DFT (PBE) run on anti-ThCr2Si2-type La₂BiO₂, neutral bismuth-site vacancy (VBi), 25-atom simulation cell finished: density of states N(E) averaged over approximately EF ± 0.4 eV = 0.219 states/eV per atom
DFT-LDA run on NaAlSi (space group P4/nmm), Ge substituting for Al, 1 in 8 finished: density of states N(E) averaged over approximately EF ± 0.4 eV = 0.179 states/eV per atom
DFT (PBEsol) run on Mo₂GaC MAX phase (space group P6₃/mmc), neutral molybdenum antisite on the gallium site (MoGa), 32-atom simulation cell finished: density of states N(E) averaged over approximately EF ± 0.4 eV = 0.625 states/eV per atom
r2SCAN meta-GGA run on Nb₂CAs MAX phase, neutral hydrogen interstitial (Hᵢ), 32-atom simulation cell finished: density of states N(E) averaged over approximately EF ± 0.4 eV = 0.334 states/eV per atom
DFT-LDA run on orthorhombic Ti₃NiSi₄ (space group Pmc2₁) finished: density of states N(E) averaged over approximately EF ± 0.4 eV = 0.561 states/eV per atom
DFT (PBEsol) run on WTiO4 (space group Pnc2), neutral W vacancy, 24-atom cell (remark: doubtful) finished: density of states N(E) averaged over approximately EF ± 0.4 eV = 0.302 states/eV per atom
revPBE run on CaHfNi10 (space group P6/mmm) finished: density of states N(E) averaged over approximately EF ± 0.4 eV = 1.096 states/eV per atom, near-EF spin polarization = -24.13 %, maximum atom-resolved spin moment = 0.324 Bohr magnetons
DFT (PBEsol) run on rhombohedral RuPdSi₄ (space group R3̄m) finished: density of states N(E) averaged over approximately EF ± 0.4 eV = 0.355 states/eV per atom
r2SCAN meta-GGA run on rhombohedral Si₂CGe (space group R3m), neutral silicon-site vacancy (VSi) (4-fold site), 28-atom simulation cell finished: density of states N(E) averaged over approximately EF ± 0.4 eV = 0.076 states/eV per atom
DFT (PBEsol) run on tetragonal TiNiSi₂ (space group P4/mmm), neutral silicon-site vacancy (VSi) (site 2 of 2), 32-atom simulation cell finished: density of states N(E) averaged over approximately EF ± 0.4 eV = 0.538 states/eV per atom
DFT (PBEsol) run on ZrTi2N3 (space group I4/mmm) finished: density of states N(E) averaged over approximately EF ± 0.4 eV = 0.397 states/eV per atom
vdW-DF-C09 run on tetragonal KLaMoO₄ (space group P4/nmm) finished: density of states N(E) averaged over approximately EF ± 0.4 eV = 0.474 states/eV per atom, near-EF spin polarization = 35.51 %, maximum atom-resolved spin moment = 0.725 Bohr magnetons
DFT (PBE) run on B2 ScCu (space group Pm-3m) finished: density of states N(E) averaged over approximately EF ± 0.4 eV = 0.821 states/eV per atom, Drude ħω_p (rms average over x, y and z) = 5.110 eV, direction-averaged resistivity scaling figure of merit (ρ0λ) = 9.854 10⁻¹⁶ Ω m²
rSCAN run on Heusler TiFe2Sn (space group Fm-3m) finished: density of states N(E) averaged over approximately EF ± 0.4 eV = 0.149 states/eV per atom
PBE+D4 run on cubic LaB₆ (space group Pm3̄m), substitutional carbon on the boron site (CB), 1 in every 24 substituted finished: density of states N(E) averaged over approximately EF ± 0.4 eV = 0.138 states/eV per atom
DFT (PBE) run on rhombohedral YAgAu₃In (space group R3m) finished: density of states N(E) averaged over approximately EF ± 0.4 eV = 0.197 states/eV per atom